First-principles data

film of FePt(101) (P4/mmm) on RbPrSe2(10-14) (R-3m) by r2SCAN+rVV10 => shortest distance across the interface 2.47 Å, interfacial dipole energy 1.61 eV
film of Nb3Te(100) (Pm-3n) on Ca4Sb2O(001) (I4/mmm) by r2SCAN+rVV10 => shortest distance across the interface 2.78 Å, interfacial dipole energy 0.69 eV